Computed values

Q: What does RPBE ΔSCF on r2SCAN+rVV10 geometries give for an O atom (in C3CoNO4; bonded to C and Co) of reacted Co(CO)3(NO) (split into C2CoNO3 (on Ir) and CO (on Ir and O)) on (2×2)-O_fcc/Ir(111) at θ_O = 0.25 (coverage 0.98 per nm²) (remark: not checked against measurements; other products may be lower)?
A: The core-level O 1s binding-energy shift (relative to O bonded to C in gaseous Co(CO)3(NO), after adding the adsorbate-free surface's work function) is -3.61 eV.

Task: estimate the PBEsol ΔSCF on HSE06 geometries result for a Si atom (bonded to 3 O at 1.62 to 1.64 Å and 1 Si at 2.54 Å; 1.4 Å from the defect's centre; 2.2 Å into the amorphous SiO2 from the interface) at an O vacancy (charge 0; 0.9 Å into the amorphous SiO2 from the interface) in a stack of SiO2-covered Si(110) (remark: atoms' shifts narrowly missed their lab check; one small model of the interface; the frozen core made Si's shifts 12% too large in test molecules; includes this model's interface dipole).
Answer: core-level Si 2p binding-energy shift (relative to the mean line inside the Si without the defect) 2.58 eV, initial-state part of the Si 2p shift (relative to the mean line inside the Si without the defect) 1.52 eV and final-state (screening) part of the Si 2p shift (relative to the mean line inside the Si without the defect) 1.06 eV

Task: estimate the HSE06 ΔSCF on r2SCAN+rVV10 geometries result for a C atom (bonded to 3 H and C; 2.1 Å above the adsorbate-free surface's top heavy atom; one of 2 alike) of intact adsorbed GaEt3 on clean (-111) face of ZrO2 in the monoclinic phase (coverage 0.75 per nm²) (remark: its lab check passed, but had no case like this).
Answer: core-level C 1s binding energy (from the vacuum level of the adsorbate-free surface, calibrated to one measured line) 289.18 eV

Task: estimate the r2SCAN+rVV10//rev-vdW-DF2 result for the reaction CHCOH* → CHCO* + H* on Rh(100) (remark: the same calculation in rev-vdW-DF2 missed its lab check).
Answer: activation barrier from the adsorbed reactant 1.12 eV and energy of the transition state relative to the gas-phase reactant -3.24 eV

Task: estimate the PBEsol ΔSCF on r2SCAN+rVV10 geometries result for a Si atom (in SiH3; bonded to 3 H, and to 3 O of the surface) of the adsorbed product of the step O-H* + SiH3(NiPr2) → O-SiH3* + HNiPr2 on chlorinated α-Al2O3(0001), with 5.1 terminal Cl and 5.1 bridging OH per nm² (coverage 0.73 per nm²) (remark: not checked against measurements; the product may have lower forms).
Answer: core-level Si 2p3/2 binding-energy shift (relative to Si bonded to 3 H and N in gaseous SiH3(NiPr2)) 1.72 eV

Task: estimate the harmonic transition-state theory on RPBE//rev-vdW-DF2 result for the reaction Al(hfac)Cl2* → AlCl2* + hfac* on Al/Cu-terminated θ-CuAl2(101) (hfac: hexafluoroacetylacetonate) (remark: the surface itself rearranges; DFT didn't follow the whole path; the reactant is unbound in this method, so this means little).
Answer: log10 of the forward rate constant in s⁻¹ (200 °C) 2.4, log10 of the forward rate constant in s⁻¹ (300 °C) 4.3 and log10 of the forward rate constant in s⁻¹ (400 °C) 5.6

Q: What does r²SCAN give for a pair made of Zn-site Al and an interstitial H atom in zinc-blende ZnS (F-43m, cubic) (charge 0, C3v symmetry, local vibrational mode: the 4th highest of 5, in a phonon gap) (remark: its lab check passed, but had no case like this)?
A: The harmonic wavenumber is 241 cm-1 and the harmonic wavenumber (³⁴S in place of ³²S at an S 2.58 Å from the defect's Al) is 239 cm-1.

Q: What does rev-vdW-DF2//r2SCAN+rVV10 give for the etch step (*Si)2(*SiH)Si(OH) + HF(g) + HF(g) → (*Si)2SiF(OH) + *SiH2 + HF(g) (HF breaking the Si-Si dimer bond, with a second HF as the proton's relay) on one-OH-one-H-per-dimer Si(100)-(2×1) with all OH on the same side of the row (1.18 nm² cell) (remark: r2SCAN+rVV10 missed its lab check on barriers; a higher saddle may lie on the way; the surface is metastable, as it has a lower form)?
A: The activation barrier (from the adsorbed state) is 1.83 eV, the transition-state energy (relative to the separated reactants) is 0.42 eV and the reverse barrier (from the adsorbed products) is 2.20 eV.

Q: What does harmonic transition-state theory on rev-vdW-DF2 give for the elementary step Nb(CH3)3Cl2(ads) + Si(ads) → Nb(CH3)3Cl(ads) + SiCl(ads) on Si-terminated NbSi2(10-12) at a precoverage of 13.7 Si nm⁻² (1.53 nm² cell) (remark: this method missed its lab check on clean surfaces' barriers; an adsorbed state may be short-lived; a ligand has nearly left the adsorbed molecule; the surface itself rearranges; the layer has a lower arrangement that the search missed; may be too fast, as any rise to the separated fragments isn't counted)?
A: The log10 of the forward rate constant in s⁻¹ (200 °C, per site at unit coverages) is 3.8, the log10 of the forward rate constant in s⁻¹ (300 °C, per site at unit coverages) is 5.3 and the log10 of the forward rate constant in s⁻¹ (400 °C, per site at unit coverages) is 6.3.

Q: What does RPBE//r2SCAN+rVV10 give for the reaction Ga(CF3COO)* + 2 F* → Ga vacancy + GaF2(CF3COO)(g) at a top Ga atom (originally bonded to 5 F) on 5-fold site on the GaF3(01-12) surface (2.01 nm² cell) (remark: not checked against measurements)?
A: The desorption energy of the etch product is 2.43 eV.

Task: estimate the PBEsol result for the band of the rock of CH3 bonded to Si (mixed with the motion of the slab's own bonds; the highest in wavenumber of 3 such; 4 modes per cell) at the reacting site before the step O-H* + HfCl4 → O-HfCl3* + HCl on trimethylsilylated α-cristobalite SiO2(101) (2.4 OSiMe3/nm², 2.4 OH/nm²) (1.6 nm² cell) (remark: not checked against measurements; one of several forms of this termination; less sure, as it couples to atoms that were held).
Answer: infrared intensity (per cell, field normal to the surface) 51 km/mol

Task: estimate the r2SCAN-D4/SMD//B3LYP-D4 result for the conversion of Si(OH)3(N(CH3)(SiH3)) and H2O into SiH3(NHCH3) and Si(OH)4 in water (undissociated molecules at 1 mol/L in pure water, no explicit solvent) (remark: checked against only a few measurements).
Answer: Gibbs energy of reaction at 25 °C -48.2 kJ/mol

Q: What does DD-r2SCAN give for a pair made of O-site S and a vacant O site in zircon-type hafnium silicate (in the lowest form on its migration path) (remark: not checked against measurements)?
A: The relaxation volume (charge 0) is 7.0 Å³.

Q: What does r2SCAN+rVV10 give for a single Sn adatom on W(211) (remark: this method missed its lab check on metal adatoms; the program warned about an electronic state; the slab's magnetism may be an artefact)?
A: The adsorption energy from the free atom (negative if bound) is -5.425 eV.

Task: estimate the r2SCAN-D4//rev-vdW-DF2 result for solid Y(C13H28N3)3 (C13H28N3 has SMILES CC(C)N=C([N-]C(C)C)N(C(C)C)C(C)C) (molecular crystal, space group P21/c, 4 formula units per primitive cell, hypothetical packing copied from the Ce analogue) (remark: the same calculation in rev-vdW-DF2 missed its lab check on differences between like compounds).
Answer: static sublimation energy (no vibrations) 153.1 kJ/mol, sublimation enthalpy at 298 K (estimated as the static energy minus 2RT) 148.2 kJ/mol and D4 dispersion part of the static sublimation energy 120.0 kJ/mol

Task: estimate the PBEsol result for a lone Ru adatom on the Ti-alloyed Cu(111) surface, with Ti in 25% of top-layer sites (remark: not checked against measurements; the program warned about an electronic state; the added element's arrangement is assumed).
Answer: hopping diffusion barrier in the easiest direction 0.866 eV

Task: estimate the r2SCAN ΔSCF on r2SCAN+rVV10 geometries result for a surface Ta atom (bonded to H and 3 N, and to O of the adsorbate; level with the adsorbate-free surface's top heavy atom; one of 2 alike) beside reacted EtOH (split into C2H5O (on Ta) and H (on Ta)) on bare θ-TaN(0001), ending in Ta (coverage 1.12 per nm²) (remark: its lab check passed, but had no case like this; the surface is metastable, as it has a lower form; other products may be lower).
Answer: core-level Ta 4f7/2 binding-energy shift (relative to the substrate's own line) -0.47 eV, initial-state part of the Ta 4f7/2 shift (relative to the substrate's own line) -0.03 eV and final-state (screening) part of the Ta 4f7/2 shift (relative to the substrate's own line) -0.44 eV

Task: estimate the LAK on r2SCAN geometries result for a Ga atom (bonded to 4 O; 3.19 Å from the defect) at an O vacancy holding one H (charge +1; as H on metal; the missing O was bonded to 2 Ga and 1 Zn; nearest metals Ga at 1.9 Å, Zn at 2.0 Å, Ga at 2.5 Å, Ga at 2.5 Å and Zn at 3.5 Å) in amorphous gallium-zinc oxide (2:1 Ga:Zn) (remark: such values missed their lab check; a learned potential made the glass; includes a lasting rearrangement of the glass).
Answer: quadrupole coupling C_Q of ⁷¹Ga 18.3 MHz

Task: estimate the HSE06-D3//r2SCAN+rVV10 result for Si2Cl6 on fluorinated r-SnO2(110) with terminal and bridging F densities of 4.7 and 4.7 nm⁻² (coverage 0.78 per nm², intact) (remark: not checked against measurements; depends on the slab's thickness; at best metastable, as a reacted form is lower in r2SCAN+rVV10).
Answer: adsorption energy (negative if bound) -0.73 eV

Task: estimate the r²SCAN result for a Ga atom (bonded to 4 O; 3.26 Å from the defect) at an O vacancy (charge +2; the missing O was bonded to 4 In; nearest metals In at 2.3 Å, In at 2.4 Å, In at 2.6 Å, In at 2.7 Å and Ga at 3.3 Å) in amorphous In-Ga-Zn oxide (In:Ga:Zn = 3:2:1) (remark: such values missed their lab check; a learned potential made the glass; the structure isn't a minimum in HSE06; the sign means little, as η is near 1).
Answer: quadrupole coupling C_Q of ⁷¹Ga 28.4 MHz and field-gradient asymmetry η 0.91

Q: What does r²SCAN give for a pair made of Hf-site Sr and Hf-site Ta in ferroelectric orthorhombic hafnium oxide (in its lowest form at each charge) (remark: not checked against measurements)?
A: The relaxation volume (charge -1, Fermi level at the valence band top) is 11.2 Å³, the relaxation volume (charge -1, Fermi level at the conduction band bottom) is 9.4 Å³, the slope of the formation energy with tensile biaxial strain in the (001) plane (charge -1, Fermi level at the valence band top) is -201 meV/% and the slope of the formation energy with tensile strain under uniaxial stress along [100] (charge -1, Fermi level at the valence band top) is -44 meV/%.

Task: estimate the DD-RSH-CAM result for an interstitial Cu atom in orthorhombic molybdenum trioxide.
Answer: distance from the Cu atom to its nearest neighbour, O (charge +3) 1.91 Å, distance from the Cu atom to its nearest neighbour, O (charge +2) 1.89 Å, distance from the Cu atom to its nearest neighbour, O (charge 0) 1.90 Å and distance from the Cu atom to its nearest neighbour, O (charge -1) 1.90 Å

Q: What does rev-vdW-DF2 give for the reaction (CH3)2NNH2* → CH3N(CH2)NH2* + H* on Ru(0001) precovered with 9.8 O per nm² (1.02 nm² cell) (remark: this method missed its lab check on clean surfaces' barriers; any barrier to entering the layer is left out)?
A: The energy of the transition state relative to the gas-phase reactant is -0.89 eV.

Task: estimate the ωB97X-D3(BJ) result for the gas-phase proton-transfer reaction SiCl3F + HF → SiCl2F2 + HCl.
Answer: activation entropy at 298 K and 1 bar (from separated reactants, singlet path) -137.2 J/(mol K) and zero-point contribution to the activation enthalpy (from separated reactants, singlet path) 1.5 kJ/mol